Simulation summary

Within r2SCAN, GB diffusion of Ag in the Σ5 (210)[001] symmetric tilt GB of fcc Cu (remark: this method missed its lab check) is found to have an Em(Ag_Cu–V_Cu) along [001] of 1.11 eV, an Em(Ag_Cu–V_Cu) along [1-20] of 1.11 eV, an Ag interstitial(cy) migration barrier along [001] of 1.35 eV and an Ag interstitial(cy) migration barrier along [1-20] of 1.42 eV.